{"formula": "MgSn₂O₃", "sg": "P4mm", "xc": "rev-vdW-DF2", "energy of formation [eV/atom]": -1.8}
{"formula": "SrPdO₃", "sg": "P6₃/mmc", "xc": "SevenNet-0 (machine-learned potential)", "energy of formation [eV/atom]": -1.4}
{"formula": "Fe₆IrAl", "sg": "R3̄m", "xc": "HSE06", "energy of formation [eV/atom]": -0.2}
{"formula": "In₃Ba₂SrAsSb₂", "sg": "Amm2", "xc": "PET-OMat-S (machine-learned potential)", "remark": "doubtful: it relaxed to a cell whose proportions differ from the given one's by over 8%", "energy of formation [eV/atom]": -0.6}
{"formula": "WMo₂VSe₈", "sg": "P3m1", "xc": "rVV10", "energy of formation [eV/atom]": -0.6}
{"formula": "PtPd3Te2Se6", "sg": "P1", "xc": "r2SCAN", "energy of formation [eV/atom]": -0.3}
{"formula": "Cd2MgZn3S6", "sg": "Pm", "xc": "PET-OMat-S (machine-learned potential)", "energy of formation [eV/atom]": -0.8}
{"formula": "VRhCoNi", "sg": "Pmmm", "xc": "MACE-MPA-0 (machine-learned potential)", "energy of formation [eV/atom]": -0.3}
{"formula": "Mn₅C₂", "sg": "C2/c", "xc": "PBEsol", "energy of formation [eV/atom]": -0.2}
{"formula": "C14H18Br2At2N2", "sg": "P-1", "xc": "PBEsol", "energy of formation [eV/atom]": -0.2}
{"formula": "SO2", "sg": "P42/mnm", "xc": "SevenNet-0 (machine-learned potential)", "remark": "doubtful: it includes the strain energy of another functional's geometry", "energy of formation [eV/atom]": 0.0}
{"formula": "K3AlF6", "sg": "Fm-3m", "case": "started as Immm", "xc": "PET-MAD-S 1.6+D3(BJ) (machine-learned potential)", "energy of formation [eV/atom]": -3.5, "experimental value": "K3AlF6 (I41/a): formation enthalpy = -795 kcal/mol (298 K)"}